r²SCAN molecular dynamics predicts that one impact of a neutral 50 eV Ar atom on rearranged form of amorphous SiO2 with F (incident along the normal, aimed at a point 0.1 Å from the middle of the widest gap between the top atoms, on a line that passes 1.84 Å from F 0.5 Å below the top and 1.56 Å from O 1.2 Å below the top, slab at 0 K) (remark: one trajectory, not a mean; a learned potential made the glass) has a maximum recoil energy E$_{r}$,max of F slab atoms of 1.36 eV.
r²SCAN molecular dynamics predicts that one impact of a neutral 25 eV Ar atom on fluorinated ($\bar{1}$11)-oriented surface of monoclinic-phase HfO$_{2}$ with fluorine at 18.3 atoms per square nanometre (incident along the normal, aimed at a point 0.1 Å from the highest Hf atom, on a line that passes 0.54 Å from F 1.8 Å above the top and 0.10 Å from Hf at the top, slab at 0 K) (remark: one trajectory, not a mean) has a maximum recoil energy E$_{r}$,max of F slab atoms of 13.78 eV.